| compound | symmetry | case | method | remark | result | experimental value |
|---|---|---|---|---|---|---|
| CuCr$_2$O$_4$ | No. 227 | - | r²SCAN | - | a-axis lattice constant 8.296 angstrom | a = 8.35 Å (spinel) |
| ordered Sn$_{0.125}$Ge$_{0.875}$Se$_{0.875}$Te$_{0.125}$ | No. 6 | neutral Ge monovacancy (VGe) (site 3 of 7), 32-site supercell | OFR2 | doubtful: the cells may differ in a second way, such as a distortion that only some of them made, so their differences needn't come from the stated change | computed occupied-unoccupied gap 0.000 eV | - |
| Gd2B3C2 | Cmmm | (010) surface, 6.8 Å film | PBEsol | - | mean nearest-neighbor separation 1.767 angstrom; slab thickness between the outermost nuclei 5.765 angstrom; minimum distance between any two atoms 1.436 angstrom | - |
| ScRh$_2$Si | No. 139 | (1 0 0) surface plane, slab thickness = 6.2 Å | r²SCAN | - | surface energy 1.8 J/m2 | - |
| ScSe | No. 187 | (11$\bar{2}$0) surface plane, slab thickness = 5.4 Å | PBEsol | - | D(E) averaged from about 0.2 eV below to about 0.2 eV above E$_F$ 0.831 states/eV per atom | - |
| KCd2Zn2As3 | R-3m | (11-20) surface, 4.2 Å film | r²SCAN | - | computed direct band gap 1.845 eV | - |
| Pt$_3$Ge$_2$ | No. 63 | substitutional As impurity at the Ge site (AsGe) (7-fold site), sublattice concentration 1/12 | PBEsol | - | energy of substitution 0.6 eV | - |
| HfSe$_5$ | No. 63 | sheet, 2 monolayers | LDA | - | work function 5.3 eV | - |